α-cristobalite SiO2(101) with 4.9 single silanols per nm², band of the torsion of OH bonded to Hf (one mode per cell) at the reacting site before the step Hf-O-H* + ZnEt2 → Hf-O-ZnEt* + C2H6 (earlier: HfCl4 binds at O-H and loses Cl as HCl, then H2O replaces the grafted group's Cl with OH, releasing HCl (three times)), 1.6 nm² cell
functional: DFT-PBEsol
remark: not checked against measurements; less sure, as it couples to atoms that were held; rough, from few k-points
I_IR per cell (in-plane, x + y): 11 km/mol

Ir(111), with a quarter layer of O in fcc hollows (2×2), band of the symmetric C-H stretch of CH3 bonded to C (one mode per cell) at the reacting site after the step Ru(EtCp)2 → C14H17Ru* + H* (Ru(EtCp)2 dissociates at a C-H bond of an ethyl's CH3), 1.0 nm² cell
functional: rev-vdW-DF2
remark: not checked against measurements; the product may have lower forms
out-of-plane IR intensity per cell: 1.7 km/mol